Computed values

Q: What does r2SCAN+rVV10 give for a reorganized form of the bare monoclinic HfO₂ (001) facet after removal of 11.4 O/nm² and addition of 2 F in place of each (surface area of 1.05 nm² per cell) (remark: a rebuilt layer, which a real surface needn't reach; from a provisional projection)?
A: The initial-state average ICOHP of the back bonds to O left unbroken, for surface Hf that gains 2 added F neighbours is -4.55 eV and the ⟨ICOHP⟩ of intact Hf–O backbonds, after modification, surface Hf with 2 added F is -4.69 eV.